Simulation summary

With optB88-vdW//rev-vdW-DF2, we obtain for CH3OH* + O* → CH3O* + OH* over Mo(110) at an O precoverage of 6.2 per nm² (1.12 nm² cell) (remark: the same calculation in rev-vdW-DF2 missed its lab check on clean surfaces' barriers) a ΔE‡ from the separately adsorbed reactants of 0.43 eV, a reverse Ea relative to isolated adsorbed products of 0.93 eV and a ΔΔE_TS (covered − clean, each vs. gas phase) of 0.49 eV. Calculations on the reaction Al(C2H5)* + H* → Al* + C2H6* on Al/Ru-terminated RuAl(110) with optB88-vdW//rev-vdW-DF2 (remark: the same calculation in rev-vdW-DF2 missed its lab check) yield a ΔE‡ from the separately adsorbed reactants of 1.69 eV. Calculations on RuF5* + Al* → RuF4* + AlF* over Ru(0001) at an Al precoverage of 13.8 per nm² (1.02 nm² cell) with optB88-vdW//rev-vdW-DF2 (remark: the same calculation in rev-vdW-DF2 missed its lab check on clean surfaces' barriers; an adsorbed state may be short-lived; it may split as it lands; the surface itself rearranges; the barrier may be too high, as the path starts above the reactants' lowest state; further bonds break past the saddle) yield a ΔE‡ from the separately adsorbed reactants of 1.12 eV. With r²SCAN+rVV10//rev-vdW-DF2, we obtain for the CH3OH* + Cl* → CH3O* + HCl* step on the (100) surface of Rh (remark: the same calculation in rev-vdW-DF2 missed its lab check; freeing the products takes more than this barrier; the path's real top is probably higher; only an estimate, as no saddle converged; a reactant or product has no intact minimum) a ΔE‡ from the separately adsorbed reactants of 1.60 eV. With RPBE//rev-vdW-DF2, we obtain for the CH3OH* + F* → CH3O* + HF* step on the (100) surface of Ir (remark: a lower minimum lies just before the saddle; the top lies below the separated reactants or products) a ΔE‡ from the separately adsorbed reactants of -0.14 eV. With r²SCAN+rVV10//rev-vdW-DF2, we obtain for the reaction ZrCp2Cl2* + Al(CH3)2* → ZrCp2Cl* + Al(CH3)2Cl* on Al-terminated D023-ZrAl3(110) (remark: the same calculation in rev-vdW-DF2 missed its lab check; only an estimate, as no saddle converged) a ΔE‡ from the separately adsorbed reactants of 0.49 eV.